crystal  symmetry  system  theory  remark  result
Ba3O9Sc4  R-3m  barium antisite on the scandium site, 6c (0, 0, 0.16)  r2SCAN with HSE06 band edges  further charges may be stable  trap level Et − Ev (-/0) 1.37 eV; trap depth Ec − Et (-/0) 3.58 eV
MoO3  P63/m  oxygen-site nitrogen, Wyck. 6h, x/a = 0.5, y/b = 0.42, z/c = 0.25  hybrid DFT (HSE06)  -  trap level Et − Ev (2+/3+) 0.64 eV; trap depth Ec − Et (2+/3+) 3.68 eV; trap level Et − Ev (+/2+) 1.50 eV; trap depth Ec − Et (+/2+) 2.82 eV; trap level Et − Ev (-/+) 2.32 eV; trap depth Ec − Et (-/+) 2.00 eV
As3Mg2PSi2  C2  missing arsenic atom, on the 2a site, fractional coordinates 0, 0.7, 0  hybrid DFT (HSE06)  -  trap level Et − Ev (-/0) 0.95 eV; trap depth Ec − Et (-/0) 0.88 eV
HgMg3Se4  P-43m  missing selenium atom  hybrid DFT (HSE06)  further charges may be stable  trap level Et − Ev (0/2+) 1.37 eV; trap depth Ec − Et (0/2+) 0.96 eV
Ba2LaTaO6  C2/m  Cr on Ta's site  r2SCAN with HSE06 band edges  -  trap level Et − Ev (0/+) 1.50 eV; trap depth Ec − Et (0/+) 3.59 eV; trap level Et − Ev (-/0) 2.03 eV; trap depth Ec − Et (-/0) 3.07 eV; trap level Et − Ev (2-/-) 2.72 eV; trap depth Ec − Et (2-/-) 2.38 eV
Ge2O6Si  C2/c  hydrogen in an interstitial position  hybrid DFT (HSE06)  -  trap level Et − Ev (-/+) 4.52 eV; trap depth Ec − Et (-/+) 1.38 eV
BaF2O5TeW  P21/c  missing fluorine atom, 4e (0.42, 0.03, 0.6)  DD-RSH-CAM  further charges may be stable  trap level Et − Ev (0/+) 4.30 eV; trap depth Ec − Et (0/+) 1.60 eV
Al2Cu2S3Se  C2  copper-site magnesium  r2SCAN with HSE06 band edges  -  trap level Et − Ev (-/+) 2.40 eV; trap depth Ec − Et (-/+) 0.46 eV
AsBiCa2O6  Cmc21  missing oxygen atom, Wyckoff position 8b at (0.15, 0.5, 0.75)  DD-RSH-CAM  -  trap level Et − Ev (0/2+) 3.15 eV; trap depth Ec − Et (0/2+) 2.66 eV
ε-Ag2V4O11  C2/m  N on O's site, site 4i at 0.32 0 0.36  hybrid DFT (HSE06)  -  trap level Et − Ev (2+/3+) 0.98 eV; trap depth Ec − Et (2+/3+) 0.91 eV; trap level Et − Ev (+/2+) 1.00 eV; trap depth Ec − Et (+/2+) 0.90 eV; trap level Et − Ev (-/+) 1.12 eV; trap depth Ec − Et (-/+) 0.78 eV
zircon-type O4SiZr  -  pair made of hydrogen in an interstitial position and a missing oxygen atom  DFT (r2SCAN)  the atom fills the vacancy  trap level Et − Ev (+/3+) 1.35 eV; trap level Et − Ev (-/+) 4.56 eV
MgCd7Te8  F-43m  Mg vacancy  r2SCAN+rVV10 with HSE06 band edges  further charges may be stable  trap level Et − Ev (2-/-) 0.70 eV; trap depth Ec − Et (2-/-) 1.06 eV